Q: What does PBE give for a two-dimensional (2D) nanosheet of NbZrHfSe₆ (isotropic in-plane strain of -0.75%)?
A: The E_strain is 1.193 meV/atom and the mean in-plane stress (σxx + σyy)/2 (negative in compression) is -0.622 N/m.

Task: estimate the PBE result for cubic PdNi₃ (space group No. 225) (at 5 GPa).
Answer: lattice parameter a 5.752 Å, D_calc 9.858 g/cm^3, mean NN distance 2.491 Å, shortest Ni–X distance (X in the first shell) 2.491 Å, distance from Ni to its farthest first-shell neighbor 2.491 Å and relative volume variation -2.614 %

Task: estimate the PBE+U result for tetragonal FeK₂As₂O₇ (space group No. 113).
Answer: maximum local spin moment 3.730 μB

Q: What does HSE06 give for γ-HMnO₂ (at 16 GPa)?
A: The theoretical band gap is 2.79 eV.

Task: estimate the PBE result for monoclinic Sn₂MgCd₃O₈ (space group No. 6) (remark: doubtful: it includes the strain energy of another functional's geometry).
Answer: heat of formation -1.44 eV per atom

Q: What does r2SCAN give for CdSnSi2O6 (space group C2/c)?
A: The volume per atom is 12.9 Å³/atom.

Task: estimate the GW (G0W0@PBE) result for tetragonal SnO₂ (space group No. 137).
Answer: theoretical band gap 1.78 eV
Experimentally, SnO2 (rutile, P42/mnm) has a band gap of 3.59 eV.

Task: estimate the PBE result for tetragonal WGeSi (space group No. 107) (-1.2% uniaxial strain parallel to [110]).
Answer: DOS within ~0.2 eV of EF 0.187 states/eV per atom, average vF 4.729 10⁵ m/s, E_strain 2.751 meV/atom and axial stress under uniaxial loading (tensile positive) -4.996 GPa